reduced-density amorphous InGaZnO₄ (ρ = 5.24 g cm⁻³), O atom (neighbours Ga at 1.84 Å (which has 4 O), Zn at 1.85 Å (3 O), Zn at 1.90 Å (3 O); 2.82 Å from the defect) at an O vacancy (charge 0; the missing O was bonded to 1 In and 3 Zn; nearest metals Zn at 1.8 Å, In at 1.9 Å, Zn at 2.3 Å and Zn at 2.7 Å) | LAK on r2SCAN geometries (remark: such values missed their lab check; a learned potential made the glass) | C_Q(¹⁷O): 5.05 MHz | quadrupole asymmetry parameter η: 0.28